Calculated properties

amorphous InGaZnO4 of low density (5.24 g/cm³), O atom (bonded to 3 In; 3.62 Å from the defect) at interstitial H (charge -1; as H on metal; nearest metals In at 1.9 Å, In at 2.1 Å, Ga at 3.1 Å, Ga at 3.1 Å and Zn at 3.4 Å) by DFT (r2SCAN) (remark: not checked against measurements; a learned potential made the glass; usually not the lowest form at this charge; without the cell's charged background, about 0.2 eV higher per unit of positive charge; with the core hole its sign may differ) => O 1s BE shift (initial state only) vs. mean O BE of the defect-free film 0.09 eV, initial-state O 1s core-level binding energy shift relative to the same atom in the defect-free structure 0.05 eV